Sm3Ir [Pnma, No. 62], (100) surface plane, terminated by 2 Sm, with Ir beneath / r2SCAN / perpendicular relaxation of the outermost samarium atoms away from the slab's central plane -0.31 Å
PtB [I4/mmm], (101) surface, ending in Pt over B / r2SCAN / perpendicular relaxation of the outermost platinum atoms away from the slab's central plane -0.22 Å
chalcopyrite CuGaSe2 [I-42d], (102) surface, ending in CuGaSe2 over CuGaSe2 / r2SCAN / perpendicular relaxation of the outermost copper atoms away from the slab's central plane -0.51 Å
NiPt2Ag [R-3m], (10-11) surface, ending in half a plane of Ag over Pt / r2SCAN / perpendicular relaxation of the outermost silver atoms away from the slab's central plane 0.02 Å
Mg(NO3)2 (magnesium nitrate) [Pa-3, No. 205], (110) surface plane, terminated by half a layer of O, with half a layer of O and NO beneath / r2SCAN / perpendicular relaxation of the outermost oxygen atoms away from the slab's central plane -0.17 Å
β-magnesium orthosilicate, (001) surface plane, terminated by half a layer of Mg4O4, with 2 O beneath / r2SCAN / perpendicular relaxation of the outermost oxygen atoms away from the slab's central plane 0.11 Å / perpendicular relaxation of the outermost magnesium atoms away from the slab's central plane -0.19 Å
MgGa2SnAs4 [I-42m], (101) surface, ending in half a plane of Mg over As / r²SCAN+rVV10 / perpendicular relaxation of the outermost magnesium atoms away from the slab's central plane -0.63 Å
Zn4B6O12Te [I-43m, No. 217], (100) surface plane, terminated by half a layer of B, with 2 Zn beneath / r2SCAN / perpendicular relaxation of the outermost boron atoms away from the slab's central plane 0.48 Å
La2Y2Sn2O [I4/mmm, No. 139], (001) surface plane, La-terminated, with Sn beneath / r2SCAN / perpendicular relaxation of the outermost lanthanum atoms away from the slab's central plane -0.17 Å
BaLa2Te4 [Cmcm, No. 63], (100) surface plane, BaLa2Te4-terminated, with BaLa2Te4 beneath / r²SCAN+rVV10 / perpendicular relaxation of the outermost barium atoms away from the slab's central plane -0.10 Å / perpendicular relaxation of the outermost lanthanum atoms away from the slab's central plane -0.33 Å
CaAl2Si2-type BaCd2As2, (10-11) surface plane, Cd-terminated, with As beneath / r²SCAN+rVV10 / perpendicular relaxation of the outermost cadmium atoms away from the slab's central plane -0.61 Å
Y2ScN3 [P-3m1, No. 164], (10-11) surface plane, terminated by half a layer of Sc, with N beneath / r2SCAN / perpendicular relaxation of the outermost scandium atoms away from the slab's central plane -0.30 Å
Li3Sr3Ni4N4 [Immm], (001) surface, ending in Sr over LiNi2N2 / r2SCAN / perpendicular relaxation of the outermost strontium atoms away from the slab's central plane -0.08 Å
Sr2GeSe2S2 [Ama2], (110) surface, ending in Se over S / r²SCAN+rVV10 / perpendicular relaxation of the outermost selenium atoms away from the slab's central plane -0.08 Å
K3NaP2O6F2 [P-3m1], (10-10) surface, ending in half a plane of KNa over 2 O / r2SCAN / perpendicular relaxation of the outermost sodium atoms away from the slab's central plane -0.29 Å / perpendicular relaxation of the outermost potassium atoms away from the slab's central plane -0.25 Å
GeAsTe2 [Pmmm, No. 47], (001) surface plane, terminated by half a layer of GeTe, with AsTe beneath / r²SCAN+rVV10 / perpendicular relaxation of the outermost germanium atoms away from the slab's central plane -0.20 Å / perpendicular relaxation of the outermost tellurium atoms away from the slab's central plane -0.11 Å